{"formula": "tetragonal Cd4Te3S", "sg": "P-4m2", "xc": "r2SCAN+rVV10", "crystal density [g/cm³]": 5.62, "energy relative to competing phases [meV per atom]": 24, "E_coh [eV atom⁻¹]": 2.55}
{"formula": "monoclinic CrGeO4", "sg": "C2/m", "xc": "r2SCAN+U", "magnetic moment per atom [Bohr magnetons per atom]": 0.33}
{"formula": "antiperovskite SnCa3O", "xc": "r2SCAN", "LTC in the direction of easiest heat flow at 300 K from the phonon Boltzmann equation at the r2SCAN level [W/(m K)]": 6.97}
{"formula": "orthorhombic IrFe5", "sg": "Cmmm", "case": "(011) surface", "xc": "r2SCAN", "surface formation energy [J/m2]": 2.71}
{"formula": "tetragonal Ti4MgN5", "sg": "I4/m", "xc": "r2SCAN", "elastic shear modulus [GPa]": 204, "elastic modulus (E) [GPa]": 490}
{"formula": "tetragonal ZnCu2SiSe4", "sg": "I-42m", "xc": "Boltzmann equation in r2SCAN", "fractional contribution of intermode tunnelling to κph at T = 300 K from the phonon Boltzmann equation in r2SCAN [%]": 2.00, "anisotropy factor κ_lat(max)/κ_lat(min) at T = 300 K from the BTE with the r2SCAN meta-GGA": 1.11, "lowest principal lattice thermal conductivity at 300 K from the phonon Boltzmann equation with r2SCAN force constants [W/(m K)]": 5.26, "average phonon linewidth-to-frequency ratio at 300 K from the Boltzmann transport equation with r2SCAN [%]": 2.20, "avg. lattice thermal conductivity (LTC) at 300 K with the r2SCAN meta-GGA [W/(m K)]": 5.65}
{"formula": "orthorhombic AlYO3", "xc": "HSE06", "a-axis lattice thermal conductivity at 300 K (BTE, HSE06) [W/(m K)]": 9.56, "phononic thermal conductivity κph parallel to the crystallographic b axis at 300 K from the BTE at the HSE06 level [W/(m K)]": 11.88, "lattice thermal conductivity along the c axis at 300 K (BTE, HSE06) [W/(m K)]": 11.40, "κ-weighted median phonon MFP (HSE06, BTE, 300 K) [nm]": 73.1, "isotopically pure mean κL at 300 K (HSE06, BTE) [W/(m K)]": 10.98, "fraction of the scattering of heat-carrying phonons arising from four-phonon (4ph) processes in an HSE06 Boltzmann transport calculation at 300 K [%]": 3.6, "expt.": "thermal conductivity 11 W/(m K) (orthorhombic), thermal conductivity 11 W/(m K) (orthorhombic, single crystal, 300 K, undoped)"}
{"formula": "Nd2MnPtO6", "sg": "P21/c", "xc": "r2SCAN+U", "remark": "4f moments left out", "max. atomic moment [μB]": 4.06, "volume magnetization μ0M [T]": 0.00, "magnetic energy difference ΔE = E_other − EFM (lowest-energy other order) [meV per magnetic atom]": -25}
{"formula": "ScB3O6", "sg": "C2", "xc": "strained cells' levels (r2SCAN, without spin-orbit coupling)", "valence-band deformation potential [eV]": 0.7}
{"formula": "AsPO5", "sg": "P212121", "xc": "r2SCAN", "crystal density [g/cm³]": 3.92, "energy relative to competing phases [meV per atom]": -76, "E_coh [eV atom⁻¹]": 4.67}
{"formula": "rhombohedral In3Cd2Li3", "sg": "R3m", "case": "(01-18) surface", "xc": "r2SCAN+rVV10", "surface formation energy [J/m2]": 0.60}
{"formula": "BaCo2(PO4)2", "sg": "P-3", "case": "gap: own, wavelength: 589, thickness: 500", "xc": "r2SCAN+U with independent particles and r2SCAN+U's gap, at 589 nm", "refractive index at 589 nm (for photon energies below the direct gap)": 1.682, "optical birefringence at λ = 589 nm (provided ħω is below the direct bandgap)": 0.016}
{"formula": "tetragonal GaCo4Fe3", "sg": "P4/mmm", "case": "(112) surface", "xc": "r2SCAN", "surface formation energy [J/m2]": 2.51}
{"formula": "D019 Ir3W", "case": "(10-10) surface", "xc": "r2SCAN", "surface formation energy [J/m2]": 3.07}
{"formula": "rhombohedral Bi2Te3", "sg": "R-3m", "xc": "optB86b-vdW", "magnetic moment per atom [Bohr magnetons per atom]": 0.00}
{"formula": "Li2CdGeS4", "sg": "Pmn21", "xc": "G0W0 from r2SCAN", "calculated Eg,dir − Eg (G0W0, no excitonic effects) [eV]": 0.00}
{"formula": "orthorhombic FeMnO3", "sg": "Ibca", "xc": "r2SCAN+U", "crystal density [g/cm³]": 5.00, "energy relative to competing phases [meV per atom]": 17, "expt.": "FeMnO3 (bixbyite, Ia-3): density 4.945 g/cm³"}
{"formula": "cubic TiZr3O8", "sg": "P-43m", "xc": "r2SCAN", "bulk modulus B0 [GPa]": 229}
{"formula": "tetragonal Ba2S3", "sg": "I4_1md", "xc": "r2SCAN", "average sound velocity vm [km/s]": 2.12, "maximum sound velocity over all directions [km/s]": 4.37, "speed of the slowest acoustic mode in its slowest direction [km/s]": 1.57, "polycrystalline acoustic impedance [MRayl]": 15.6, "κ_min (Cahill, 300 K) [W/(m K)]": 0.43}
{"formula": "YAgPb", "sg": "P-62m", "case": "(11-21) surface", "xc": "r2SCAN", "surface formation energy [J/m2]": 0.96}
{"formula": "cubic SnY3N", "sg": "Pm-3m", "xc": "r2SCAN, from the Fermi surface", "average Drude plasma frequency [eV]": 4.17}
{"formula": "Y3NiZn3Ge2", "sg": "P-62m", "xc": "r2SCAN", "calculated electronic band gap [eV]": 0.00}
{"formula": "rhombohedral LaLiSe2", "sg": "R-3m", "xc": "HSE06", "volume per atom [Å³ per atom]": 25.9}
{"formula": "PrAg2Sn2", "sg": "I4/mmm", "case": "(103) surface", "xc": "r2SCAN+rVV10", "surface formation energy [J/m2]": 0.86}